compound & symmetry & theory & effective mass of holes in the a–b plane [m_0] & c-axis hole effective mass [m_0] \\
\hline
Ca8H2As4O & No. 139 & r2SCAN meta-GGA & 1.6 & 0.32 \\